Calculated properties

Ga8Gd7LaO24 (space group Cm)
functional: r2SCAN
E_form: -2.94 eV atom⁻¹

Ga5Y3O12 (space group Ia-3d)
functional: r2SCAN
crystal density: 5.79 g/cc
energy relative to competing phases: -49 meV/atom
cohesive energy: 5.85 eV atom⁻¹
expt.: density 5.794 g/cm³ (cubic)